Simulation summary

Task: estimate the DFT (LDA) result for BeSnCTe (I212121) (remark: doubtful).
Answer: density of states within about 0.2 eV of the Fermi level 0.147 states/eV per atom

Task: estimate the DFT-PBE result for Fe2Pt3 (I4/mmm).
Answer: density of states within about 0.2 eV of the Fermi level 0.681 states/eV per atom and largest spin moment on one atom 2.972 μB

Q: What does revPBE+D3(BJ) give for AgCdMg2 (Fm-3m)?
A: The density of states within about 0.2 eV of the Fermi level is 0.259 states/eV per atom and the mean Fermi velocity is 13.03 10⁵ m/s.

Q: What does WC give for C3Ge2Si4Sn (R3m) (under 8 GPa)?
A: The density of states within about 0.2 eV of the Fermi level is 0.133 states/eV per atom.